Formula; Space group; Theory; Cell volume per atom [Å^3/atom]
SbTaTe₆V; P2₁/m; r2SCAN+rVV10; 28.0